Within HSE06 on r2SCAN+rVV10 geometries, polar orthorhombic (Pca21) HfO2 with Ho on 6.25% of the cation sites and compensating vacancies on 1.56% of the O sites (stress-free, one quasi-random Hf30Ho2O63 cell, uniform polarization reversal through the tetragonal structure) (remark: not checked against measurements; the tetragonal structure is distorted) is found to have a switching barrier of 61.7 meV per formula unit.

polar orthorhombic (Pca21) HfO2 with Gd on 6.25% of the cation sites and compensating vacancies on 1.56% of the O sites ((111) film at +1% biaxial strain, one quasi-random Hf30Gd2O63 cell, lowest unconstrained path found for polarization reversal in 32 formula units) was studied in r2SCAN+rVV10 (remark: not checked against measurements; the saddle is unconfirmed), where its switching barrier equals 40.0 meV per formula unit.

Within r2SCAN+rVV10, polar orthorhombic (Pca21) HfO2 with Lu on 6.25% of the cation sites and compensating vacancies on 1.56% of the O sites ((001) film at -2% biaxial strain, one quasi-random Hf30Lu2O63 cell, uniform polarization reversal through the tetragonal structure) (remark: not checked against measurements) is found to have a switching barrier of 64.7 meV per formula unit, an energy of the reversed state relative to the start, with the dopants left in place of 13.5 meV per formula unit and a spontaneous polarization (half the charge switched along c) of 55.2 μC/cm².

Within r2SCAN+rVV10, wurtzite ZnO with Ca on 25% of the cation sites ((0001) film at +3% biaxial strain, one quasi-random Zn36Ca12O48 cell, uniform polarization reversal through the layered hexagonal structure) (remark: not checked against measurements) is found to have a switching barrier of 62.7 meV per formula unit, an energy of the reversed state relative to the start, with the dopants left in place of 1.9 meV per formula unit and a spontaneous polarization (half the charge switched along c) of 53.6 μC/cm².